Computed values

HfO2, freestanding sheet
functional: DFT (PBE)
ionization potential: 7.9 eV